First-principles data

a Si dangling bond (backed by two Ge and one O) with added H near the interface of HfO2/SiO2 on Si0.75Ge0.25(001) strained to Si (0.4 Å into the Si0.75Ge0.25 from interface 4, the lower (001) face of Si0.75Ge0.25 against SiO2) was studied in DFT-HSE06 (remark: one site in one model; a lower structure may be missing; this method missed its lab check), where its binding energy (positive if bound) relative to interstitial H 6.6 Å into the Si0.75Ge0.25 (Fermi level at the VBM of Si0.75Ge0.25) equals 2.45 eV, its binding energy (positive if bound) relative to interstitial H 6.6 Å into the Si0.75Ge0.25 (Fermi level at mid-gap of Si0.75Ge0.25) equals 2.91 eV and its binding energy (positive if bound) relative to interstitial H 6.6 Å into the Si0.75Ge0.25 (Fermi level at the CBM of Si0.75Ge0.25) equals 2.32 eV.